Computed values

ordered Mg₀.₅Zn₀.₅Se₀.₅S₀.₅ (P1) ((001) plane strained biaxially by -1.2%) was studied in PBEsol (remark: without LO-TO splitting), where its highest phonon wavenumber at q = 0 (without LO–TO splitting) equals 353 cm⁻¹.
hexagonal Al₄SiC₄ (+1% strain applied along the [1-100] axis) was studied in MS2, where its strain-induced change in total energy equals 1.106 meV/atom and its axial stress under uniaxial loading (tensile positive) equals 3.270 GPa.